Computed values

When a (101)-oriented surface of tetragonal BeZnGe2As4 (space group I-4, tetragonal) (a half layer of Zn termination above As) is calculated with r²SCAN, the average surface energy of the two slab faces is 0.96 J/m^2 and the half the trace of the mean surface stress tensor (tensile positive) is 1.2 N/m. We ran r²SCAN with HSE06 band edges on a Si vacancy (V_Si) in triclinic RuSi4P4 (space group P1, triclinic) (1a site at x = 0.84, y = 0.97, z = 0.69, growth conditions giving the lowest defect formation energy) (remark: further charges may be stable) and found that its ΔHf (EF = E_VBM + Eg/2) is 3.10 eV. We ran PBE0 on Si on Hf's site next to interstitial F in monoclinic HfO2 (space group P21/c) (remark: some electrons of Si_Hf–F_i(-3) may be the host's own; Si_Hf–F_i can rearrange into a lower defect; some electrons of Si_Hf(-2) may be the host's own; F_i can rearrange into a lower defect) and found that its pairing energy for Si_Hf^{2-} + F_i^{-} → (Si_Hf–F_i)^{3-} (positive means attraction) is 0.07 eV. When a Li substitutional on Zn (Li_Zn) in garnet-type Ca3Zn3Te2O12 is calculated with r²SCAN with HSE06 band edges (remark: further charges may be stable), the (0/−) charge transition level above the VBM is 1.14 eV and the (0/−) charge transition level below the CBM is 3.09 eV. We ran r²SCAN on a (010)-oriented surface of monoclinic Sr3Ga3Al (space group C2/m, monoclinic) (Sr3Ga3Al termination above Sr3Ga3Al) and found that its surface energy is 0.81 J/m^2. When an O interstitial (O_i) in monoclinic SrAl4O7 (strontium dialuminate) (space group C2/c, monoclinic) is calculated with HSE06 (remark: further charges may be stable), the (0/−) charge transition level above the VBM is 2.46 eV, the (0/−) charge transition level below the CBM is 3.09 eV, the (−/2−) charge transition level above the VBM is 2.70 eV and the (−/2−) charge transition level below the CBM is 2.85 eV. We ran r²SCAN on a random alloy of SrNb0.75Ge0.25O3 (space group Pm-3m) and found that its E_mix is 4.4 meV/atom, its solid-solution interaction parameter W is 0.119 eV per shared site, its net magnetic spin moment μ_spin is 0.02 Bohr magnetons per atom, its density ρ is 5.78 g/cc and its relative volume deviation from Vegard's law is 1.9 %. When a Cu interstitial (Cu_i) in monoclinic LaCuS2 (space group P2_1/c, monoclinic) is calculated with r²SCAN with HSE06 band edges, the (+/−) charge transition level above the VBM is 2.04 eV and the (+/−) charge transition level below the CBM is 0.15 eV. We ran HSE06 on a (010)-oriented surface of monoclinic C16H14N2O4Pb (space group C2/c, monoclinic) (2 H termination above 2 H and C2N2, from the bulk band edges) and found that its conduction band minimum below the vacuum level is 2.57 eV. We ran r²SCAN on a (010)-oriented surface of monoclinic AlTaO4 (aluminum tantalate) (space group C2/m, monoclinic) (AlTaO4 termination above AlTaO4) and found that its surface energy is 1.21 J/m^2. When a Ca vacancy (V_Ca) in rhombohedral Ca2Hf7O16 (space group R-3, rhombohedral) is calculated with r²SCAN with HSE06 band edges, the (2+/+) charge transition level above the VBM is 0.56 eV, the (2+/+) charge transition level below the CBM is 5.42 eV, the (−/2−) charge transition level above the VBM is 1.28 eV and the (−/2−) charge transition level below the CBM is 4.70 eV. We ran r²SCAN with HSE06 band edges on antisite Si on the B sublattice (Si_B) in triclinic Ba3Si2B6O16 (space group P-1, triclinic) (Wyckoff site 2i, x = 0.32, y = 0.76, z = 0.3) and found that its unpaired-electron count n_unp at a net charge of +1 is 0.00, its unpaired-electron count n_unp at a net charge of -1 is 0.00, its unpaired-electron count n_unp at a net charge of -2 is 1 and its unpaired-electron count n_unp at a net charge of -3 is 0.00.